According to PBEsol, one W atom adsorbed on the bare (0001) surface of α-Al₂O₃ (remark: the same calculation in r2SCAN+rVV10 missed its lab check on barriers; assumes that the spin changes freely along the path) has a hopping diffusion barrier E_hop along the lowest-barrier direction of 1.035 eV.

According to RPBE, a single Ag adatom on a pseudomorphic Ag monolayer on W(110) (remark: not checked against measurements; the clean slab's structure differs between functionals; the added element's arrangement is assumed) has a hopping diffusion barrier E_hop along the lowest-barrier direction of 0.163 eV.

At the PBEsol level, an Ir adatom on Cl-covered Ir(111) (θ = 0.25 ML) (remark: not checked against measurements; a lower site may have been missed; the adatom is metastable, as it's lower once it enters or rearranges the surface; it may sink or react before it hops; the added element's arrangement is assumed) shows a hopping diffusion barrier E_hop along the lowest-barrier direction of 0.358 eV.

At the PBEsol level, a single C adatom on Ta(110) (remark: the same calculation in r2SCAN+rVV10 missed its lab check on barriers; the saddle lies beneath the surface) shows a hopping diffusion barrier E_hop along the lowest-barrier direction of 1.663 eV.

At the RPBE level, a single Au atom adsorbed on Cu(111) (remark: the same calculation in r2SCAN+rVV10 missed its lab check on barriers) shows a hopping diffusion barrier E_hop along the lowest-barrier direction of 0.061 eV.

At the rev-vdW-DF2 level, isolated Rh_ad on Cl:Si(100)-(2×1) (one Si–Cl bond per dimer atom) (remark: the same calculation in r2SCAN+rVV10 missed its lab check on barriers; the adatom is metastable, as it's lower once it enters or rearranges the surface; it may sink or react before it hops; it lies within the top layers, so is no ordinary adatom) shows a hopping diffusion barrier E_hop along the lowest-barrier direction of 0.679 eV.

At the r2SCAN+rVV10 level, a single Nb atom adsorbed on Mo(110) (remark: this method missed its lab check on barriers) shows a hopping diffusion barrier E_hop along the lowest-barrier direction of 0.453 eV.

According to RPBE, a single Cu adatom on Al-substituted Ru(0001) (Al in 1/4 of the top layer) (remark: not checked against measurements; the added element's arrangement is assumed) has a hopping diffusion barrier E_hop along the lowest-barrier direction of 0.251 eV.

At the RPBE level, a single Ru adatom on Ti(0001) (remark: the same calculation in r2SCAN+rVV10 missed its lab check on barriers) shows a hopping diffusion barrier E_hop along the lowest-barrier direction of 0.263 eV.

According to r2SCAN+rVV10, a single Ru adatom on fcc Co(100) (remark: this method missed its lab check on barriers) has a hopping diffusion barrier E_hop along the lowest-barrier direction of 0.760 eV and an Ea (exchange mechanism, adatom with surface atom) of 1.704 eV.

At the r2SCAN+rVV10 level, a single Pt adatom on Ag(111) (remark: this method missed its lab check on barriers) shows a hopping diffusion barrier E_hop along the lowest-barrier direction of 0.052 eV.

According to r2SCAN+rVV10, a single Mg adatom on graphene (remark: this method missed its lab check on barriers) has a hopping diffusion barrier E_hop along the lowest-barrier direction of 0.002 eV.

According to rev-vdW-DF2, an isolated F atom on pristine Pnma-NiSi(010) (b < a, c) (remark: the same calculation in r2SCAN+rVV10 missed its lab check on barriers; probably depends on the cell's size; the thin slab distorts; the surface is metastable, as it has a lower form) has a hopping diffusion barrier E_hop along the lowest-barrier direction of 0.870 eV and an activation energy for surface diffusion by hopping, second-lowest-barrier direction of 1.990 eV.

According to RPBE, an isolated Ru adatom on clean β-Mo₂N(001) (remark: the same calculation in r2SCAN+rVV10 missed its lab check on barriers) has a hopping diffusion barrier E_hop along the lowest-barrier direction of 0.831 eV.

According to r2SCAN+rVV10, a single Au adatom on Au(111) under 1.5% biaxial compressive strain (remark: not checked against measurements) has a hopping diffusion barrier E_hop along the lowest-barrier direction of 0.104 eV.

According to rev-vdW-DF2, an isolated Ru atom adsorbed on the basal plane of single-layer 1T-HfS₂ (remark: the same calculation in r2SCAN+rVV10 missed its lab check on barriers) has a hopping diffusion barrier E_hop along the lowest-barrier direction of 1.354 eV.

At the r2SCAN+rVV10 level, Al_1 on clean GaN(101̄0) (remark: this method missed its lab check on barriers; the search for paths was incomplete; a saddle lies slightly off the traced path) shows a hopping diffusion barrier E_hop along the lowest-barrier direction of 0.286 eV.

At the RPBE level, Rh_1 on clean RuAl(110) (remark: the same calculation in r2SCAN+rVV10 missed its lab check on barriers) shows a hopping diffusion barrier E_hop along the lowest-barrier direction of 0.455 eV.

According to r2SCAN+rVV10, a single Zr adatom on monolayer MoS2 (remark: this method missed its lab check on barriers; the adatom is metastable, as it's lower once it enters or rearranges the surface; it may sink or react before it hops; assumes that the spin changes freely along the path) has a hopping diffusion barrier E_hop along the lowest-barrier direction of 0.660 eV.

According to PBEsol, a single C atom adsorbed on Pd(111) (remark: the same calculation in r2SCAN+rVV10 missed its lab check on barriers) has a hopping diffusion barrier E_hop along the lowest-barrier direction of 0.650 eV.

At the r2SCAN+rVV10 level, a single Cu adatom on TiN(111), with a full layer of NH in the places of the next N (remark: this method missed its lab check on barriers; an idealized termination) shows a hopping diffusion barrier E_hop along the lowest-barrier direction of 0.714 eV.

According to rev-vdW-DF2, a lone S atom on otherwise adsorbate-free θ-TaN(0001) with Ta as the outermost layer (remark: the same calculation in r2SCAN+rVV10 missed its lab check on barriers) has a hopping diffusion barrier E_hop along the lowest-barrier direction of 0.731 eV.

At the PBEsol level, a single Pt adatom on Pt(110)-(1×2), with missing rows (remark: the same calculation in r2SCAN+rVV10 missed its lab check on barriers) shows a hopping diffusion barrier E_hop along the lowest-barrier direction of 1.172 eV and an activation energy for surface diffusion by hopping, second-lowest-barrier direction of 1.611 eV.

According to PBEsol, a single Mo adatom on two layers of pseudomorphic Ir on Rh(111) (remark: not checked against measurements; the added element's arrangement is assumed) has a hopping diffusion barrier E_hop along the lowest-barrier direction of 0.555 eV.